First-principles data

Within PBEsol, LaNi$_2$Ga in R$\bar{3}$m, no. 166 is found to have a product of resistivity and electron mean free path, averaged over directions of 11.02 10⁻¹⁶ Ω m², a basal-plane ρλ of 9.526 10⁻¹⁶ Ω m², a c-axis resistivity–mean free path product of 16.03 10⁻¹⁶ Ω m², a Poisson's ratio (Hill) of 0.335, a longitudinal sound speed in the polycrystalline material of 4.260 km s⁻¹ and an aggregate shear-wave velocity V$_S$ of 2.122 km s⁻¹. Within PBEsol, Ru$_2$GeGa in P4/mmm, no. 123 is found to have a product of resistivity and electron mean free path, averaged over directions of 7.980 10⁻¹⁶ Ω m², a basal-plane ρλ of 7.941 10⁻¹⁶ Ω m², a c-axis resistivity–mean free path product of 8.057 10⁻¹⁶ Ω m², a Poisson's ratio (Hill) of 0.337, a longitudinal sound speed in the polycrystalline material of 5.681 km s⁻¹ and an aggregate shear-wave velocity V$_S$ of 2.818 km s⁻¹. Ba$_2$CuZn in R3m, no. 160 was studied in PBEsol, where its product of resistivity and electron mean free path, averaged over directions equals 17.97 10⁻¹⁶ Ω m², its basal-plane ρλ equals 15.36 10⁻¹⁶ Ω m², its c-axis resistivity–mean free path product equals 27.23 10⁻¹⁶ Ω m², its Poisson's ratio (Hill) equals 0.320, its longitudinal sound speed in the polycrystalline material equals 2.250 km s⁻¹ and its aggregate shear-wave velocity V$_S$ equals 1.159 km s⁻¹. Within PBEsol, MoPtAl$_2$ in P4/mmm, no. 123 is found to have a product of resistivity and electron mean free path, averaged over directions of 11.39 10⁻¹⁶ Ω m², a basal-plane ρλ of 9.661 10⁻¹⁶ Ω m², a c-axis resistivity–mean free path product of 17.74 10⁻¹⁶ Ω m², a Poisson's ratio (Hill) of 0.347, a longitudinal sound speed in the polycrystalline material of 5.341 km s⁻¹ and an aggregate shear-wave velocity V$_S$ of 2.587 km s⁻¹. La$_2$AgCu in P4/mmm, no. 123 was studied in PBEsol, where its product of resistivity and electron mean free path, averaged over directions equals 12.15 10⁻¹⁶ Ω m², its basal-plane ρλ equals 11.11 10⁻¹⁶ Ω m², its c-axis resistivity–mean free path product equals 14.95 10⁻¹⁶ Ω m², its Poisson's ratio (Hill) equals 0.362, its longitudinal sound speed in the polycrystalline material equals 3.278 km s⁻¹ and its aggregate shear-wave velocity V$_S$ equals 1.525 km s⁻¹. Within PBEsol, ZrNbCO in P4/mmm, no. 123 is found to have a product of resistivity and electron mean free path, averaged over directions of 7.401 10⁻¹⁶ Ω m², a basal-plane ρλ of 6.032 10⁻¹⁶ Ω m², a c-axis resistivity–mean free path product of 13.55 10⁻¹⁶ Ω m², a Poisson's ratio (Hill) of 0.281, a longitudinal sound speed in the polycrystalline material of 7.662 km s⁻¹ and an aggregate shear-wave velocity V$_S$ of 4.228 km s⁻¹. Hf3Zr in P-6m2 was studied in PBEsol, where its product of resistivity and electron mean free path, averaged over directions equals 15.69 10⁻¹⁶ Ω m², its basal-plane ρλ equals 15.73 10⁻¹⁶ Ω m², its c-axis resistivity–mean free path product equals 15.60 10⁻¹⁶ Ω m², its Poisson's ratio (Hill) equals 0.300, its longitudinal sound speed in the polycrystalline material equals 3.854 km s⁻¹ and its aggregate shear-wave velocity V$_S$ equals 2.060 km s⁻¹. Within PBEsol, Au2GaSb in R-3m is found to have a product of resistivity and electron mean free path, averaged over directions of 7.714 10⁻¹⁶ Ω m², a basal-plane ρλ of 8.723 10⁻¹⁶ Ω m², a c-axis resistivity–mean free path product of 6.264 10⁻¹⁶ Ω m², a Poisson's ratio (Hill) of 0.413, a longitudinal sound speed in the polycrystalline material of 3.198 km s⁻¹ and an aggregate shear-wave velocity V$_S$ of 1.232 km s⁻¹. Within PBEsol, WMoRu$_2$ in P4/mmm, no. 123 is found to have a product of resistivity and electron mean free path, averaged over directions of 4.457 10⁻¹⁶ Ω m², a basal-plane ρλ of 4.028 10⁻¹⁶ Ω m², a c-axis resistivity–mean free path product of 5.660 10⁻¹⁶ Ω m², a Poisson's ratio (Hill) of 0.318, a longitudinal sound speed in the polycrystalline material of 5.954 km s⁻¹ and an aggregate shear-wave velocity V$_S$ of 3.077 km s⁻¹. Within PBEsol, HfCuAl$_2$ in P4/mmm, no. 123 is found to have a product of resistivity and electron mean free path, averaged over directions of 13.73 10⁻¹⁶ Ω m², a basal-plane ρλ of 15.56 10⁻¹⁶ Ω m², a c-axis resistivity–mean free path product of 11.11 10⁻¹⁶ Ω m², a Poisson's ratio (Hill) of 0.236, a longitudinal sound speed in the polycrystalline material of 5.413 km s⁻¹ and an aggregate shear-wave velocity V$_S$ of 3.181 km s⁻¹. AgAuTe2 in P3m1 was studied in PBEsol, where its product of resistivity and electron mean free path, averaged over directions equals 14.20 10⁻¹⁶ Ω m², its basal-plane ρλ equals 13.04 10⁻¹⁶ Ω m², its c-axis resistivity–mean free path product equals 17.28 10⁻¹⁶ Ω m² and its Poisson's ratio (Hill) equals 0.459. Within PBEsol, ScZrRu2 in P4/mmm is found to have a product of resistivity and electron mean free path, averaged over directions of 11.48 10⁻¹⁶ Ω m², a basal-plane ρλ of 10.80 10⁻¹⁶ Ω m², a c-axis resistivity–mean free path product of 13.13 10⁻¹⁶ Ω m², a Poisson's ratio (Hill) of 0.301, a longitudinal sound speed in the polycrystalline material of 5.796 km s⁻¹ and an aggregate shear-wave velocity V$_S$ of 3.095 km s⁻¹. BaRhAg$_2$ in R3m, no. 160 was studied in PBEsol, where its product of resistivity and electron mean free path, averaged over directions equals 16.86 10⁻¹⁶ Ω m², its basal-plane ρλ equals 12.52 10⁻¹⁶ Ω m², its c-axis resistivity–mean free path product equals 55.22 10⁻¹⁶ Ω m² and its Poisson's ratio (Hill) equals 0.339. Within PBEsol, MgLu$_2$Zn in P4/mmm, no. 123 is found to have a product of resistivity and electron mean free path, averaged over directions of 14.30 10⁻¹⁶ Ω m², a basal-plane ρλ of 17.64 10⁻¹⁶ Ω m², a c-axis resistivity–mean free path product of 10.37 10⁻¹⁶ Ω m², a Poisson's ratio (Hill) of 0.286, a longitudinal sound speed in the polycrystalline material of 3.372 km s⁻¹ and an aggregate shear-wave velocity V$_S$ of 1.847 km s⁻¹. VAu in P4/nmm was studied in r2SCAN, where its product of resistivity and electron mean free path, averaged over directions equals 12.49 10⁻¹⁶ Ω m², its basal-plane ρλ equals 9.969 10⁻¹⁶ Ω m² and its c-axis resistivity–mean free path product equals 25.27 10⁻¹⁶ Ω m². MgTiCuIn in P4mm, no. 99 was studied in PBEsol, where its product of resistivity and electron mean free path, averaged over directions equals 14.07 10⁻¹⁶ Ω m², its basal-plane ρλ equals 13.30 10⁻¹⁶ Ω m², its c-axis resistivity–mean free path product equals 15.93 10⁻¹⁶ Ω m², its Poisson's ratio (Hill) equals 0.280, its longitudinal sound speed in the polycrystalline material equals 4.795 km s⁻¹ and its aggregate shear-wave velocity V$_S$ equals 2.650 km s⁻¹. BaPdTe2 in I-4m2 was studied in r2SCAN, where its product of resistivity and electron mean free path, averaged over directions equals 30.55 10⁻¹⁶ Ω m², its basal-plane ρλ equals 27.80 10⁻¹⁶ Ω m², its c-axis resistivity–mean free path product equals 38.06 10⁻¹⁶ Ω m², its Poisson's ratio (Hill) equals 0.321, its longitudinal sound speed in the polycrystalline material equals 3.438 km s⁻¹ and its aggregate shear-wave velocity V$_S$ equals 1.764 km s⁻¹. Within PBEsol, WVN in P3m1 is found to have a product of resistivity and electron mean free path, averaged over directions of 5.704 10⁻¹⁶ Ω m², a basal-plane ρλ of 6.044 10⁻¹⁶ Ω m², a c-axis resistivity–mean free path product of 5.126 10⁻¹⁶ Ω m², a Poisson's ratio (Hill) of 0.321, a longitudinal sound speed in the polycrystalline material of 6.141 km s⁻¹ and an aggregate shear-wave velocity V$_S$ of 3.151 km s⁻¹. TiPtRu$_2$ in P4/mmm, no. 123 was studied in PBEsol, where its product of resistivity and electron mean free path, averaged over directions equals 5.896 10⁻¹⁶ Ω m², its basal-plane ρλ equals 5.697 10⁻¹⁶ Ω m², its c-axis resistivity–mean free path product equals 6.341 10⁻¹⁶ Ω m², its Poisson's ratio (Hill) equals 0.277, its longitudinal sound speed in the polycrystalline material equals 5.987 km s⁻¹ and its aggregate shear-wave velocity V$_S$ equals 3.326 km s⁻¹. Within PBEsol, BaZnGe in P$\bar{6}$m2, no. 187 is found to have a product of resistivity and electron mean free path, averaged over directions of 71.66 10⁻¹⁶ Ω m², a basal-plane ρλ of 69.02 10⁻¹⁶ Ω m², a c-axis resistivity–mean free path product of 77.61 10⁻¹⁶ Ω m², a Poisson's ratio (Hill) of 0.225, a longitudinal sound speed in the polycrystalline material of 3.894 km s⁻¹ and an aggregate shear-wave velocity V$_S$ of 2.319 km s⁻¹. Ta$_2$MoPd in P4/mmm, no. 123 was studied in BEEF-vdW, where its product of resistivity and electron mean free path, averaged over directions equals 8.813 10⁻¹⁶ Ω m², its basal-plane ρλ equals 9.407 10⁻¹⁶ Ω m², its c-axis resistivity–mean free path product equals 7.824 10⁻¹⁶ Ω m², its Poisson's ratio (Hill) equals 0.345, its longitudinal sound speed in the polycrystalline material equals 4.671 km s⁻¹ and its aggregate shear-wave velocity V$_S$ equals 2.274 km s⁻¹. Within PBEsol, RuRh2Pt in I4/mmm is found to have a product of resistivity and electron mean free path, averaged over directions of 4.668 10⁻¹⁶ Ω m², a basal-plane ρλ of 4.169 10⁻¹⁶ Ω m², a c-axis resistivity–mean free path product of 6.137 10⁻¹⁶ Ω m², a Poisson's ratio (Hill) of 0.254, a longitudinal sound speed in the polycrystalline material of 6.046 km s⁻¹ and an aggregate shear-wave velocity V$_S$ of 3.474 km s⁻¹. Within PBEsol, MgCo$_2$Al$_3$ in P4/mmm, no. 123 (on the lattice of MgRu2Al3) is found to have a product of resistivity and electron mean free path, averaged over directions of 19.63 10⁻¹⁶ Ω m², a basal-plane ρλ of 18.50 10⁻¹⁶ Ω m² and a c-axis resistivity–mean free path product of 22.36 10⁻¹⁶ Ω m². Ti$_2$AlSn in I$\bar{4}$m2, no. 119 was studied in PBEsol, where its product of resistivity and electron mean free path, averaged over directions equals 14.52 10⁻¹⁶ Ω m², its basal-plane ρλ equals 13.49 10⁻¹⁶ Ω m², its c-axis resistivity–mean free path product equals 17.12 10⁻¹⁶ Ω m², its Poisson's ratio (Hill) equals 0.253, its longitudinal sound speed in the polycrystalline material equals 6.049 km s⁻¹ and its aggregate shear-wave velocity V$_S$ equals 3.480 km s⁻¹.